Calculated properties

[r2SCAN] MgAu3 in I4/mmm: computed band gap = 0.0 eV
[r2SCAN] Pt₄TlAs₄P₂ in Cc: computed band gap = 0.0 eV